Computed values

compound, functional, spacing [Å]
In (101) bonded to Sr-terminated SrMoO3 (001), r2SCAN+rVV10, 3.14
Sb(0001) on ZrO2-ended BaZrO3(001) (cubic perovskite structure), r2SCAN+rVV10, 3.07